formula	space group	system	theory	remark	surface energy [J/m2]
MnCoPdNi	Pmm2, no. 25	(110)-oriented surface, 4.2 Å thick	revPBE	doubtful: it includes the strain energy of another functional's geometry	1.70